Compound	Space group	Case	Functional	Remark	Result
dissociative electron attachment to gas-phase GeHI3 yielding GeI3⁻ + H	-	-	ωB97M-V//ωB97X-D3(BJ)	not checked against measurements	Eth (thermochemical, 0 K) -0.86 eV
iodine substituted for one titanium atom lying 4.2 Å beneath the aluminum-terminated (110) surface of gamma TiAl	-	Miller indices refer to the four-atom cell	rev-vdW-DF2	this method missed its lab check on pure metals	energy to replace one titanium atom with iodine, referred to gaseous HI less half a molecule of H2 and to solid titanium 2.64 eV
diamond cubic Si	Fd-3m	Pt on Si's site next to interstitial Na, net spin 1 μB at charge 0 and 0 μB at charge -1	r2SCAN	the spin is unsure; such values missed their lab check	lattice relaxation energy in charge state 0, starting from the relaxed structure of charge state -1 0.12 eV; S (q = 0, from the q = -1 geometry) 6.3; accepting-mode phonon energy ħΩ for charge state 0, along the 0/-1 configuration coordinate 19 meV; lattice relaxation energy in charge state -1, starting from the relaxed structure of charge state 0 0.10 eV; S (q = -1, from the q = 0 geometry) 5.8; accepting-mode phonon energy ħΩ for charge state -1, along the 0/-1 configuration coordinate 18 meV
gas-phase reaction HfCl4 + Si(OCH3)(OSiH3)3 → Hf(CH3O)Cl3 + SiCl(OSiH3)3	-	second reactant: a molecular model of a methoxy group; surface modeled: silica	ωB97X-D3(BJ)	-	entropy of reaction at 298 K and 1 bar 21.0 J/(mol K); zero-point energy correction to the reaction enthalpy -1.8 kJ mol⁻¹